First-principles data

Task: estimate the r2SCAN+U result for RbKMn2F6 [#225].
Answer: total magnetic moment per atom 0.00 μB per atom

Task: estimate the PBE force theorem, mean field result for FeGeP2 [#122] (transition: Néel).
Answer: T_N (MFA, magnetic force theorem) 975 K

Q: What does PBE force theorem give for NbMnAs [P-62m] (transition: Curie)?
A: The θ_CW (magnetic force theorem) is -586 K.

Q: What does r2SCAN+rVV10 give for TlCuSe [#129]?
A: The B_0 is 35 GPa.

Task: estimate the r2SCAN+rVV10 result for Tl2PtCl4 [#123].
Answer: crystallographic density D_x 6.00 g/cc, energy relative to competing phases 41 meV atom⁻¹ and energy of cohesion 3.27 eV per atom

Task: estimate the DD-r2SCANH with spin-orbit coupling result for LiGe2BN4 [Pc].
Answer: offset of the lowest direct gap above the band gap computed with DD-r²SCANH 0.00 eV

Task: estimate the optB86b-vdW result for GeAs4Te7 [P-3m1].
Answer: mean atomic volume 27.7 A^3/atom

Q: What does r²SCAN give for MoCoP [#62]?
A: The crystallographic density D_x is 8.61 g/cc, the energy relative to competing phases is -84 meV atom⁻¹, the energy of cohesion is 5.14 eV per atom and the density of states at the Fermi level is 0.36 per eV per atom.

Q: What does r²SCAN give for Ti2CuZn [#225]?
A: The total magnetic moment per atom is 0.40 μB per atom.

Task: estimate the HSE result for calcite-type SrCO3 [#167].
Answer: calculated energy gap 6.56 eV

Task: estimate the r²SCAN result for La3Os2O10 [C2/m] (remark: the magnetic order is undecided).
Answer: maximum on-site magnetic moment 0.65 μB and saturation magnetic polarisation J_s 0.06 T

Q: What does r2SCAN+U give for NaAlCrF6 [#113] (remark: the magnetic order is undecided)?
A: The total magnetic moment per atom is 0.44 μB per atom.

Task: estimate the HSE06 with spin-orbit coupling result for Ra2LaBiO6 [#12].
Answer: E_g^dir − E_g (HSE06+SOC) 0.30 eV

Q: What does r2SCAN+rVV10 give for Cs4LiCl5 [#83]?
A: The enthalpy of formation is -2.25 eV per atom.

Task: estimate the r2SCAN+rVV10 result for Cs2Rb3Li2F7 [#139].
Answer: enthalpy of formation -2.97 eV per atom

Q: What does r²SCAN give for LiBe6 [#187]?
A: The enthalpy of formation is 0.07 eV per atom.